Simulation summary

the Rh-Pt-Ni-Al compound Rh3PtNi2Al6 in No. 99 was studied in r²SCAN, where its density of electronic states g(E) within roughly 0.4 eV on either side of the Fermi level equals 0.370 states/eV per atom.
the molybdenum chromium boride MoCrB8 in No. 12 (-0.8% uniaxial strain along [010]) was studied in GGA-PBEsol, where its theoretical band gap equals 0.0 eV.
ordered Sc0.8In0.2N in No. 166 was studied in MACE-MPA-0 (machine-learned potential) (remark: without LO-TO splitting), where its ω_max(Γ) equals 606 1/cm.
Experimentally, AlP (F-43m) has a band gap of 2.45 eV (zincblende, 298 K, indirect). zinc-blende AlP in No. 216 was studied in GW (G0W0 from PBE), where its theoretical band gap equals 2.4 eV.
Within GGA-PBE, the cobalt nickel silicide Co3NiSi8 in No. 166 (-2% uniaxial strain along [1-100]) is found to have a mean atomic volume of 13 Å³ per atom.
Within GGA-PBEsol, NaLaMn2O6 in P4/mmm (+1.6% uniaxial strain along [110], other dimensions held) (remark: not the ground state; doubtful) is found to have a density of electronic states g(E) within roughly 0.2 eV on either side of the Fermi level of 0.182 states/eV per atom and a near-E_F spin polarization of 99.42 %.
the iridium cobalt nickel silicide IrCoNi2Si4 in No. 6 (on the lattice of IrPdNi2Si4) was studied in GGA-PBEsol, where its avg. NN distance r_NN equals 2.335 Å and its average Co-site bond length (10 nearest neighbors) equals 2.529 Å.
the lead tin selenide Pb2SnSe3 in No. 164 was studied in GGA-PBE, where its mean atomic volume equals 29 Å³ per atom.